Q: What does r²SCAN+rVV10 give for Se substituting for Te (next to 3 Mo) in WMoTe4 (P-6m2) (1 in 16)?
A: The substitution energy is -0.58 eV.

Q: What does WC give for Te-site Se (Se_Te) (site 1 of 2) in InSbTe2 (R3m) (site fraction 1/14) (remark: doubtful: it includes the strain energy of another functional's geometry)?
A: The substitution energy is -0.23 eV.

Task: estimate the PET-OMat-S (machine-learned potential) result for Se-site S (S_Se) (site 2 of 2) in ordered Ba2SeI0.5Br0.5 (P2/m) (site fraction 1/8).
Answer: substitution energy -0.11 eV

Q: What does SevenNet-l3i5 (machine-learned potential) give for O-site P (P_O) (next to 2 Ge) in Ba2CuGe2O7 (P-42_1m) (site fraction 1/28)?
A: The substitution energy is 5.02 eV.

Task: estimate the r²SCAN+SOC result for Ba-site K (K_Ba) (site 2 of 2) in Ba3O9ScZr2 (P-3m1) (site fraction 1/6).
Answer: substitution energy 4.85 eV

Task: estimate the LDA result for Zn-site Sn (Sn_Zn) in zinc blende SZn (site fraction 1/16) (remark: doubtful: it includes the strain energy of another functional's geometry).
Answer: substitution energy 2.30 eV

Task: estimate the r2SCAN result for Cl-site Se (Se_Cl) (site 1 of 2) in AuCl2Cs4H (P2/m) (site fraction 1/8).
Answer: substitution energy 3.13 eV

Q: What does PBEsol give for Pd-site In (In_Pd) (4-fold site) in IrLa2Pd3Sn4 (C222) (site fraction 1/9)?
A: The substitution energy is 1.22 eV.

Q: What does rVV10 give for Se-site I (I_Se) (site 3 of 3) in Mo3NbS2Se6 (P-6m2) (site fraction 1/18)?
A: The substitution energy is 1.21 eV.

Q: What does rMS-RPBEl give for Ta substituting for Co in D019 MoCo3 (P63/mmc) (1 in 18) (remark: doubtful: it includes the strain energy of another functional's geometry)?
A: The substitution energy is 1.05 eV.

Task: estimate the r²SCAN+SOC result for S substituting for Se (site 2 of 8) in V9Se8 (P1) (1 in 16) (remark: doubtful: it includes the strain energy of another functional's geometry).
Answer: substitution energy -0.70 eV

Q: What does PBEsol give for vanadium-site Cr (Cr_V) in N4TiVZr2 (R3m) (site fraction 1/4) (remark: doubtful: the cells may differ in a second way, such as a distortion that only some of them made, so their differences needn't come from the stated change)?
A: The substitution energy is 1.28 eV.

Q: What does LDA give for As-site Ge (Ge_As) (site 2 of 5) in As5BGa2In2 (Cm) (site fraction 1/15) (remark: doubtful: it includes the strain energy of another functional's geometry)?
A: The substitution energy is 0.83 eV.

Task: estimate the HSE06 result for Sb-site As (As_Sb) (site 1 of 2) in AlIn6P5Sb2 (P1) (site fraction 1/4) (remark: doubtful: it includes the strain energy of another functional's geometry).
Answer: substitution energy -0.52 eV

Task: estimate the r2SCAN result for Se substituting for O (site 1 of 2) in hexagonal BaTiO3 (P63/mmc) (1 in 18).
Answer: substitution energy 4.74 eV

Q: What does r2SCAN give for Li substituting for Mg in Mg4LaZn8 (C2/m) (1 in 8)?
A: The substitution energy is -0.11 eV.